Calculated properties

r2SCAN+rVV10 gives BaBr2(101) (Pnma) grown on CaCrO4(110) (I41/amd) an interface separation energy of 0.432 J m-2, a shortest interatomic distance across the interface of 2.60 Å and an interfacial dipole shift of 0.627 eV. r2SCAN+rVV10 predicts that SrSn(010) (Cmcm) grown on SrGeO3(100) (C2/c), fit 3 has a shortest interatomic distance across the interface of 2.38 Å and an interfacial dipole shift of 0.0941 eV. r2SCAN+rVV10 with HSE06 band edges gives Nb(100) (Im-3m) on a SrY2O4(001) (Pnma) substrate (remark: this method failed a lab check: a barrier's change between two metals on one substrate) a Schottky barrier height for electrons of 0.928 eV and a Schottky barrier height for holes of 4.37 eV. r2SCAN+rVV10 with HSE06 band edges predicts that SrO(001) covered by Rh(111) has a Schottky barrier height for electrons of 2.46 eV. r2SCAN+rVV10 predicts that Sb2Te(0001) (P-3m1) grown on SiGe(110) (F-43m) has a shortest interatomic distance across the interface of 2.61 Å and an interfacial dipole shift of -0.183 eV. r2SCAN+rVV10 predicts that Fm-3m Cu(100) on R-3m LaCuO2(01-12), fit 2 (remark: this method failed a lab check: work of separation) has an interface separation energy of 1.12 J m-2. r2SCAN+rVV10 predicts that Fm-3m Al(110) on Im-3m Ta(110), fit 2 has an interface separation energy of 3.65 J m-2, a shortest interatomic distance across the interface of 2.66 Å and a work function of Al minus that of Ta of -0.686 eV. r2SCAN meta-GGA gives Tl3Zr on a ZrO2 substrate (remark: a learned potential made the glass) an electrode work function (WF) after interface cleavage of 3.43 eV and an unrelaxed Wad of 1.14 J m-2. HSE06 with spin–orbit coupling predicts that Ge/Si0.125Ge0.875 on Ge(001) has a CBO (Si0.125Ge0.875 − Ge) of 0.0164 eV, a VBO (Ge − Si0.125Ge0.875) of 0.0793 eV, a calculated energy gap of Ge of 0.716 eV and a calculated energy gap of Si0.125Ge0.875 of 0.811 eV. r2SCAN+rVV10 with HSE06 band edges predicts that YTaO4(−111) covered by Rh(001) has a Schottky barrier height for electrons of 2.29 eV. r2SCAN+rVV10 with HSE06 band edges predicts that CdS(10-10) (P63mc) deposited on KN3(100) (I4/mcm) has a VBO (CdS − KN3) of 0.706 eV and a CBO (CdS − KN3) of -2.62 eV. r2SCAN+rVV10 gives Mo5Si3(101) (I4/mcm) grown on Ti2GaC(0001) (P63/mmc) an interface separation energy of 4.57 J m-2, a shortest interatomic distance across the interface of 2.40 Å and a work function of Mo5Si3 minus that of Ti2GaC of -0.133 eV. HSE06 with spin–orbit coupling gives AlAs0.5625Sb0.4375/GaAs0.9375Sb0.0625 on AlAs0.5625Sb0.4375(001) a CBO (GaAs0.9375Sb0.0625 − AlAs0.5625Sb0.4375) of -0.619 eV, a VBO (AlAs0.5625Sb0.4375 − GaAs0.9375Sb0.0625) of -0.339 eV, a calculated energy gap of AlAs0.5625Sb0.4375 of 1.55 eV and a calculated energy gap of GaAs0.9375Sb0.0625 of 0.595 eV. r2SCAN+rVV10 with HSE06 band edges gives TaBO4(110) (I41/amd) deposited on SrSb2O6(11-20) (P-31m) a VBO (TaBO4 − SrSb2O6) of 0.435 eV and a CBO (TaBO4 − SrSb2O6) of 0.873 eV. r2SCAN+rVV10 predicts that Pmmn Cu3Sn(100) on P42/mnm TiO2(101) has a shortest interatomic distance across the interface of 2.01 Å and an interfacial dipole shift of 0.0666 eV. r2SCAN+rVV10 predicts that Cmcm FeAl6(001) on R3m MoS2(0001) has a shortest interatomic distance across the interface of 2.40 Å and an interfacial dipole shift of -0.375 eV.